Simulation summary

* CaCu₂GeS₂Se₂ (space group No. 5): HSE mean Ca-site bond distance (CN = 4) 2.814 Å
* Ca₃Se₂S (space group No. 6): r²SCAN mean Ca-site bond distance (CN = 4) 2.853 Å
* ordered BaCa₂Si₁.₅Ge₀.₅O₇ (space group No. 6): r²SCAN mean Ca-site bond distance (CN = 4) 2.270 Å